Simulation summary

Compound, System, Functional, Remark, Result
surface reaction CH₃C(O)₂CHC(CH₃)O_ads → CH₃C(O)₂CHC(CH₂)O_ads + H_ads on single-crystal Mo(110), -, rev-vdW-DF2, this method missed its lab check, barrier height from the adsorbed reactant to the transition state 0.45 eV
cyclo[CH(O)CH₂CH₂CHCHCH]* → chd* + O* on Ru(101̄1), "chd: 1,3-cyclohexadiene", r²SCAN+rVV10//rev-vdW-DF2, the same calculation in rev-vdW-DF2 missed its lab check, barrier height from the adsorbed reactant to the transition state 0.57 eV
surface reaction H₂O₂_ads → OOH_ads + H_ads on single-crystal Rh(111), -, RPBE//rev-vdW-DF2, "only an estimate, as no saddle converged; further bonds break past the saddle", barrier height from the adsorbed reactant to the transition state 0.68 eV; energy of the activated complex relative to the reactant in the gas phase 0.60 eV